First-principles data

an N vacancy near the interface of SiO2 on Si3N4, 6.2 Å into the amorphous Si3N4 from interface 2, at a site bonded to 3 Si / hybrid DFT (HSE06) (remark: one site in one model; a nearby site is lower; a lower state of another sort isn't counted; this method missed its lab check) / transition level above valence band of amorphous Si3N4 (+1/0) 1.76 eV / transition level below conduction band of amorphous Si3N4 (+1/0) 2.68 eV / transition level above valence band of amorphous SiO2 (+1/0) 4.10 eV / transition level below conduction band of amorphous SiO2 (+1/0) 3.37 eV